DFT results

Calculations on monoclinic Nb₃AsP₂ (space group Cm, No. 8) (biaxially strained by +2% in the (010) plane) with r²SCAN yield a strain energy of 11.17 meV per atom and a mean biaxial stress (tension positive) of 5.535 GPa.
Calculations on Li4Cu2AgAl (space group R-3m) with MACE-MPA-0 (machine-learned potential) (remark: without LO-TO splitting) yield a highest-frequency Γ mode without LO–TO splitting of 403 cm-1.
Calculations on rhombohedral ScHgF₄ (space group R3̄m, No. 166) with GGA-PBEsol yield an enthalpy of formation of -2.83 eV atom⁻¹.
With MACE-MPA-0 (machine-learned potential), we obtain for monoclinic VMn₂BiO₇ (space group Cm, No. 8) (biaxially strained by +1% in the (001) plane) a strain energy of 1.462 meV per atom and a mean biaxial stress (tension positive) of 1.800 GPa.